The (100) surface of Ba2TaAs3 (Cmcm) (12.8 Å film) was studied in r²SCAN, where its mean NN distance equals 2.783 Å, its slab thickness between the outermost nuclei equals 10.52 Å and its min. internuclear distance equals 2.490 Å.
Within HSE06, ordered In<sub>0.8</sub>Al<sub>0.2</sub>Sb (100) (I-4m2) (film 4.6 angstroms in thickness) is found to have a mean NN distance of 2.743 Å, a slab thickness between the outermost nuclei of 3.202 Å and a min. internuclear distance of 2.615 Å.